Formula; Space group; Functional; Result
MnCoP2; Pmn21; r²SCAN; "average Bader volume of Mn 9.1 Å³; average Bader volume of Co 9.7 Å³; average Bader volume of P 13.9 Å³"
Al2 Mn1; Cmcm; r²SCAN; "absorption cross section per unit volume of a small sphere in water from 400 to 700 nm 12 μm²/μm³; absorption cross section per unit volume of a small sphere in water from 700 to 1350 nm 3.6 μm²/μm³"
Ba3 Br2 Fe2 O5; I213; r2SCAN+U; energy separation to the next valence band of the same spin 0.00 eV
La6SnGe; P4/mmm; r²SCAN; "unscreened Drude plasma frequency ħω_p 4.14 eV; smallest eigenvalue of the unscreened plasma frequency tensor 4.06 eV; energy of the lowest plasmon mode 10.24 eV; −ε′/ε″ (633 nm) 0.26; solar absorptance α_s (opaque) 36 %; visible light transmittance of a 10 nm film 24 %"
In1 Mg4 Pd1; I4/mcm; r²SCAN; "perceptual lightness L* 92; CIELAB a* -1; CIE 1976 b* coordinate 6; CIELAB chroma C* 6"
Ba3MgPtO6; R-3c; r²SCAN; "m_h (∥ ab) 6.2 m₀; hole effective mass along c 1.8 m₀"
Cl1 La1 Po1; P4/nmm; r2SCAN+rVV10; "m_h (∥ ab) 0.35 m₀; hole effective mass along c 1.6 m₀"
SrVO2(SeO3)F; Pbca; r²SCAN; "nearest-neighbour V–O distance 1.62 angstrom; nearest-neighbour Se–O distance 1.66 angstrom; nearest-neighbour V–F distance 2.04 angstrom; nearest-neighbour Sr–F distance 2.46 angstrom"